Relaxed structures from a DFT study of O3 adsorbed on fluorinated bixbyite In2O3(111), with 10.1 F per nm²

They can include metastable forms and reference structures, such as a clean host or a free molecule. Learned potentials proposed many of the starting structures, and made any amorphous part.

A slab (F18In48O66), relaxed in r2SCAN+rVV10 with the first 40 atoms held:
132
Lattice="14.3236 0 0 -7.1618 12.4046 0 0 0 26" pbc="T T F"
O -0.072 6.263 5
O 1.769 9.211 5
O -1.705 9.331 5
O 3.417 6.011 5.369
O -3.668 6.436 5.37
O 0.243 12.359 5.369
O 10.505 0.03 5.508
O 8.788 2.981 5.468
O 1.933 3.287 5.507
O 5.347 3.3 5.468
O 7.343 6.12 5.468
O 9.039 9.083 5.508
In -0.003 8.268 5.784
In 6.966 1.944 5.857
In 9.152 5.06 5.857
In 5.36 5.396 5.857
In -1.804 5.543 5.966
In 3.259 8.071 5.965
In -1.462 11.191 5.966
In 10.611 2.016 6.104
In 3.6 2.203 6.105
In 1.517 5.307 6.093
In 7.268 8.181 6.105
In -3.327 8.433 6.094
In 1.802 11.065 6.093
In 0.326 2.225 6.333
In -5.4 11.005 6.333
In 5.066 11.575 6.333
O 1.904 0.682 6.372
O 12.775 1.308 6.37
O 6.798 10.41 6.373
O 5.116 0.781 6.595
O 11.085 4.04 6.595
O 5.277 7.579 6.595
O -0.346 4.232 6.854
O 3.665 9.989 6.854
O -3.326 10.585 6.854
O 1.596 7.308 7.069
O -1.633 7.364 7.07
O 0.03 10.133 7.069
O 7.242 2.2 7.922
O 5.429 5.049 7.939
O 8.794 5.146 7.924
O 10.561 1.805 8.209
O 3.427 2.372 8.212
O 7.463 8.175 8.236
O 1.907 4.914 8.367
O -3.931 8.284 8.363
O 1.983 11.611 8.351
O 0.312 1.998 8.504
O -5.606 11.141 8.488
O 5.314 11.676 8.468
In 5.354 1.286 8.742
In 12.585 1.348 8.784
In 10.517 4.035 8.752
In 5.61 7.083 8.807
In 6.868 10.194 8.831
In 2.056 0.838 8.854
In 7.15 4.067 8.972
In 0.013 4.186 8.989
In -3.582 10.289 8.979
In 3.563 10.323 8.975
In 8.74 1.153 9.099
In 3.773 4.288 9.14
In 8.921 6.934 9.146
In 1.765 6.991 9.118
In -2.072 7.388 9.121
In 0.257 10.485 9.14
O 5.189 9.05 9.524
O -3.229 12.324 9.497
O -1.94 3.401 9.552
O -0.283 6.33 9.594
O -1.583 9.475 9.568
O 6.855 0.108 9.662
O 3.796 6.48 9.744
O 1.821 9.055 9.73
O 10.786 5.916 9.773
O 5.454 3.081 9.903
O 8.935 3.227 9.931
O 7.086 5.898 9.967
O 12.769 0.934 10.89
O 1.807 0.837 10.969
O 7.187 10.461 10.96
O 3.731 10.783 11.049
O 0.164 4.053 11.14
O -3.817 10.169 11.144
O 9.084 0.828 11.174
O 3.298 4.152 11.217
O 8.802 7.527 11.208
F 1.692 6.48 11.322
O -2.036 7.467 11.502
O 0.172 10.578 11.531
F 5.813 7.4 11.604
In -1.585 2.953 11.682
In -1.692 9.485 11.738
In -3.629 12.26 11.703
In 0.109 0.027 11.834
In -0.369 6.179 11.786
In 5.342 9.491 11.761
In 7.145 0.225 11.857
F 7.07 3.562 11.868
In 3.768 6.387 11.923
In 2.003 9.581 11.919
O 5.225 1.022 12.021
In 4.952 3.068 12.015
In 10.527 6.454 11.958
In 10.919 0.184 12.08
In 9.133 2.914 12.054
In 7.401 5.934 12.068
In 8.783 9.387 12.159
F -2.159 4.958 12.351
O 9.251 4.953 12.443
In 1.696 3.74 12.543
F 0.257 8.19 12.532
O 3.597 8.403 12.453
O 11.038 2.215 12.623
F 5.364 5.148 12.586
F 0.073 2.036 12.919
F -2.188 11.009 13.027
F -5.422 11.446 13.001
F 5.563 11.648 12.974
F 3.053 2.316 13.157
F 6.958 9.21 13.19
F 2.394 11.306 13.223
F 7.874 1.601 13.319
F -4.069 8.243 13.259
F 0.296 5.114 13.47
F 2.864 5.294 13.5
F 7.303 6.506 13.967
O 5.334 3.019 14.374
O 7.223 4.113 14.563
O 6.271 3.544 15.107

A slab (F18In48O66), relaxed in r2SCAN+rVV10 with the first 40 atoms held:
132
Lattice="14.3236 0 0 -7.1618 12.4046 0 0 0 26" pbc="T T F"
O -0.072 6.263 5
O 1.769 9.211 5
O -1.705 9.331 5
O 3.417 6.011 5.369
O -3.668 6.436 5.37
O 0.243 12.359 5.369
O 10.505 0.03 5.508
O 8.788 2.981 5.468
O 1.933 3.287 5.507
O 5.347 3.3 5.468
O 7.343 6.12 5.468
O 9.039 9.083 5.508
In -0.003 8.268 5.784
In 6.966 1.944 5.857
In 9.152 5.06 5.857
In 5.36 5.396 5.857
In -1.804 5.543 5.966
In 3.259 8.071 5.965
In -1.462 11.191 5.966
In 10.611 2.016 6.104
In 3.6 2.203 6.105
In 1.517 5.307 6.093
In 7.268 8.181 6.105
In -3.327 8.433 6.094
In 1.802 11.065 6.093
In 0.326 2.225 6.333
In -5.4 11.005 6.333
In 5.066 11.575 6.333
O 1.904 0.682 6.372
O 12.775 1.308 6.37
O 6.798 10.41 6.373
O 5.116 0.781 6.595
O 11.085 4.04 6.595
O 5.277 7.579 6.595
O -0.346 4.232 6.854
O 3.665 9.989 6.854
O -3.326 10.585 6.854
O 1.596 7.308 7.069
O -1.633 7.364 7.07
O 0.03 10.133 7.069
O 7.235 2.195 7.918
O 5.434 5.053 7.935
O 8.789 5.146 7.925
O 10.557 1.807 8.213
O 3.437 2.377 8.216
O 7.467 8.169 8.24
O 1.976 11.606 8.35
O 1.907 4.916 8.361
O -3.934 8.281 8.353
O 0.318 1.998 8.505
O -5.606 11.151 8.488
O 5.313 11.673 8.468
In 5.358 1.287 8.736
In 12.588 1.346 8.782
In 10.508 4.028 8.767
In 5.616 7.087 8.804
In 6.872 10.194 8.832
In 2.059 0.845 8.864
In 7.157 4.076 8.948
In 0.011 4.189 8.989
In -3.584 10.284 8.975
In 3.562 10.321 8.975
In 8.734 1.145 9.096
In 3.774 4.302 9.122
In 1.76 6.992 9.118
In -2.084 7.374 9.124
In 0.247 10.479 9.143
In 8.934 6.931 9.163
O 5.194 9.046 9.533
O -3.226 12.329 9.492
O -1.937 3.393 9.551
O -0.281 6.323 9.588
O -1.592 9.474 9.565
O 6.847 0.107 9.673
O 3.801 6.485 9.74
O 1.821 9.055 9.728
O 10.781 5.899 9.772
O 5.471 3.096 9.897
O 8.899 3.206 9.931
O 7.075 5.893 9.983
O 12.795 0.931 10.885
O 1.834 0.871 10.995
O 7.194 10.465 10.954
O 3.735 10.781 11.045
O 0.175 4.055 11.141
O -3.834 10.176 11.129
O 9.09 0.802 11.163
O 3.293 4.182 11.204
O 8.844 7.531 11.213
F 1.686 6.495 11.321
O -2.053 7.45 11.453
O 0.159 10.56 11.528
In -1.574 2.942 11.676
F 5.813 7.384 11.656
In -1.724 9.463 11.738
In -3.613 12.242 11.69
In 0.128 0.027 11.836
In -0.38 6.182 11.786
In 5.337 9.494 11.758
In 7.139 0.205 11.866
In 3.774 6.388 11.921
In 1.993 9.573 11.915
O 5.218 1.04 12.045
In 4.925 3.074 11.958
In 10.526 6.452 12.033
In 10.924 0.174 12.086
In 9.123 2.865 12.053
F 7.026 3.506 12.06
In 7.409 5.921 12.076
In 8.765 9.376 12.179
F -2.151 4.934 12.332
O 9.241 4.897 12.35
O 3.593 8.403 12.446
F 0.231 8.182 12.539
O 11.048 2.201 12.617
In 1.698 3.761 12.555
F 5.365 5.13 12.68
F 0.112 2.053 12.928
F -2.173 11.021 13.007
F -5.417 11.448 13.003
F 5.569 11.68 12.979
F -3.968 8.395 13.232
F 6.919 9.293 13.201
F 2.401 11.282 13.222
F 7.928 1.505 13.336
F 3.167 2.479 13.259
F 0.269 5.107 13.481
F 2.827 5.345 13.492
F 7.738 6.79 13.821
O 10.688 6.051 14.491
O -1.693 7.002 14.471
O -2.615 6.462 15.124

A slab (F18In48O66), relaxed in r2SCAN+rVV10 with the first 40 atoms held:
132
Lattice="14.3236 0 0 -7.1618 12.4046 0 0 0 26" pbc="T T F"
O -0.072 6.263 5
O 1.769 9.211 5
O -1.705 9.331 5
O 3.417 6.011 5.369
O -3.668 6.436 5.37
O 0.243 12.359 5.369
O 10.505 0.03 5.508
O 8.788 2.981 5.468
O 1.933 3.287 5.507
O 5.347 3.3 5.468
O 7.343 6.12 5.468
O 9.039 9.083 5.508
In -0.003 8.268 5.784
In 6.966 1.944 5.857
In 9.152 5.06 5.857
In 5.36 5.396 5.857
In -1.804 5.543 5.966
In 3.259 8.071 5.965
In -1.462 11.191 5.966
In 10.611 2.016 6.104
In 3.6 2.203 6.105
In 1.517 5.307 6.093
In 7.268 8.181 6.105
In -3.327 8.433 6.094
In 1.802 11.065 6.093
In 0.326 2.225 6.333
In -5.4 11.005 6.333
In 5.066 11.575 6.333
O 1.904 0.682 6.372
O 12.775 1.308 6.37
O 6.798 10.41 6.373
O 5.116 0.781 6.595
O 11.085 4.04 6.595
O 5.277 7.579 6.595
O -0.346 4.232 6.854
O 3.665 9.989 6.854
O -3.326 10.585 6.854
O 1.596 7.308 7.069
O -1.633 7.364 7.07
O 0.03 10.133 7.069
O 7.235 2.2 7.921
O 5.428 5.049 7.94
O 8.792 5.144 7.923
O 10.557 1.808 8.211
O 3.436 2.373 8.218
O 7.462 8.174 8.236
O 1.91 4.912 8.368
O -3.931 8.282 8.352
O 1.98 11.609 8.35
O 0.314 1.999 8.505
O -5.607 11.145 8.487
O 5.312 11.678 8.468
In 5.353 1.288 8.747
In 12.585 1.349 8.785
In 10.511 4.031 8.758
In 5.612 7.086 8.81
In 6.868 10.196 8.832
In 2.056 0.841 8.859
In 7.15 4.072 8.962
In 0.012 4.187 8.989
In -3.589 10.283 8.978
In 3.561 10.325 8.974
In 8.736 1.151 9.094
In 3.777 4.29 9.144
In 8.925 6.936 9.141
In 1.767 6.988 9.118
In -2.074 7.383 9.119
In 0.252 10.475 9.138
O 5.186 9.052 9.522
O -3.232 12.321 9.494
O -1.941 3.401 9.553
O -0.28 6.329 9.591
O -1.591 9.472 9.567
O 6.853 0.101 9.656
O 3.8 6.478 9.748
O 1.821 9.052 9.729
O 10.788 5.912 9.767
O 5.47 3.088 9.921
O 8.915 3.222 9.936
O 7.084 5.896 9.972
O 12.776 0.938 10.888
O 1.815 0.853 10.982
O 7.189 10.466 10.954
O 3.727 10.785 11.047
O 0.162 4.056 11.141
O -3.828 10.162 11.145
O 9.084 0.823 11.166
O 3.296 4.151 11.22
O 8.825 7.541 11.186
F 1.695 6.475 11.321
O -2.036 7.459 11.494
O 0.159 10.56 11.525
F 5.818 7.416 11.604
In -1.588 2.953 11.684
In -1.716 9.477 11.738
In -3.631 12.243 11.695
In 0.113 0.027 11.835
In 7.146 0.205 11.842
In -0.369 6.179 11.784
In 5.338 9.501 11.759
In 3.775 6.396 11.927
In 1.995 9.573 11.918
O 5.223 1.02 11.989
In 4.933 3.067 12.02
F 7.059 3.553 11.996
In 10.523 6.453 11.963
In 10.917 0.183 12.081
In 9.126 2.897 12.057
In 7.409 5.938 12.068
In 8.766 9.366 12.187
O 9.257 4.934 12.411
F -2.158 4.957 12.354
In 1.69 3.752 12.548
F 0.259 8.181 12.537
O 3.595 8.408 12.454
O 11.035 2.21 12.624
F 5.374 5.169 12.609
F 0.08 2.044 12.922
F -2.184 11.018 13.025
F -5.415 11.445 13.001
F 5.557 11.679 12.978
F 3.071 2.378 13.224
F -4.024 8.269 13.243
F 6.926 9.306 13.206
F 2.381 11.299 13.215
F 7.873 1.532 13.329
F 0.292 5.119 13.475
F 2.861 5.309 13.499
F 7.562 6.764 13.844
O 5.662 3.177 14.317
O 5.059 1.155 14.82
O 5.674 2.182 15.13

A slab (F18In48O66), relaxed in r2SCAN+rVV10 with the first 40 atoms held:
132
Lattice="14.3236 0 0 -7.1618 12.4046 0 0 0 26" pbc="T T F"
O -0.072 6.263 5
O 1.769 9.211 5
O -1.705 9.331 5
O 3.417 6.011 5.369
O -3.668 6.436 5.37
O 0.243 12.359 5.369
O 10.505 0.03 5.508
O 8.788 2.981 5.468
O 1.933 3.287 5.507
O 5.347 3.3 5.468
O 7.343 6.12 5.468
O 9.039 9.083 5.508
In -0.003 8.268 5.784
In 6.966 1.944 5.857
In 9.152 5.06 5.857
In 5.36 5.396 5.857
In -1.804 5.543 5.966
In 3.259 8.071 5.965
In -1.462 11.191 5.966
In 10.611 2.016 6.104
In 3.6 2.203 6.105
In 1.517 5.307 6.093
In 7.268 8.181 6.105
In -3.327 8.433 6.094
In 1.802 11.065 6.093
In 0.326 2.225 6.333
In -5.4 11.005 6.333
In 5.066 11.575 6.333
O 1.904 0.682 6.372
O 12.775 1.308 6.37
O 6.798 10.41 6.373
O 5.116 0.781 6.595
O 11.085 4.04 6.595
O 5.277 7.579 6.595
O -0.346 4.232 6.854
O 3.665 9.989 6.854
O -3.326 10.585 6.854
O 1.596 7.308 7.069
O -1.633 7.364 7.07
O 0.03 10.133 7.069
O 7.243 2.19 7.921
O 5.437 5.053 7.934
O 8.792 5.141 7.922
O 10.556 1.806 8.213
O 3.438 2.371 8.217
O 7.464 8.171 8.237
O 1.907 4.913 8.354
O -3.93 8.283 8.356
O 1.975 11.606 8.352
O 0.316 1.996 8.505
O -5.604 11.147 8.49
O 5.311 11.676 8.467
In 5.36 1.283 8.74
In 12.587 1.346 8.785
In 10.511 4.024 8.761
In 5.616 7.086 8.809
In 6.87 10.197 8.83
In 2.058 0.843 8.862
In 7.16 4.072 8.949
In 0.012 4.186 8.988
In -3.58 10.282 8.984
In 3.56 10.322 8.975
In 8.737 1.145 9.105
In 3.774 4.3 9.115
In 8.926 6.933 9.145
In 1.761 6.991 9.116
In -2.07 7.391 9.123
In 0.245 10.478 9.145
O 5.191 9.05 9.526
O -3.228 12.324 9.496
O -1.939 3.393 9.552
O -0.281 6.32 9.582
O -1.589 9.484 9.586
O 6.849 0.101 9.677
O 3.8 6.484 9.734
O 1.815 9.057 9.733
O 10.782 5.905 9.757
O 5.476 3.098 9.888
O 8.91 3.217 9.945
O 7.083 5.887 9.98
O 12.79 0.93 10.888
O 1.828 0.866 10.992
O 7.192 10.463 10.952
O 3.733 10.782 11.045
O 0.169 4.048 11.138
O -3.827 10.159 11.15
O 9.087 0.808 11.171
O 3.285 4.167 11.189
O 8.823 7.529 11.197
F 1.694 6.451 11.297
O -2.038 7.457 11.443
F 5.803 7.382 11.619
O 0.152 10.559 11.572
In -1.575 2.941 11.681
In -3.616 12.255 11.688
In 0.123 0.022 11.838
In -0.376 6.174 11.78
In -1.719 9.467 11.785
In 5.34 9.489 11.757
In 7.137 0.214 11.871
In 3.771 6.39 11.917
In 10.533 6.439 11.948
In 2 9.579 11.919
O 5.225 1.065 12.017
In 4.929 3.086 11.95
F 7.042 3.542 12.041
In 10.923 0.176 12.087
In 9.13 2.886 12.069
In 7.406 5.922 12.079
In 8.77 9.369 12.17
F -2.163 4.942 12.321
O 9.26 4.927 12.411
O 3.596 8.403 12.446
In 1.699 3.753 12.547
F 0.304 8.141 12.527
O 11.047 2.203 12.62
F 5.342 5.12 12.658
F 0.109 2.044 12.926
F -2.206 11.104 12.977
F -5.423 11.439 13.002
F 5.568 11.667 12.977
F 3.162 2.465 13.248
F 6.934 9.271 13.192
F 2.412 11.286 13.231
F 7.919 1.532 13.333
F -4.029 8.253 13.252
F 0.274 5.1 13.473
F 2.825 5.34 13.483
F 7.516 6.706 13.873
O -1.563 9.019 14.339
O -1.736 6.859 14.366
O -1.63 7.939 14.993
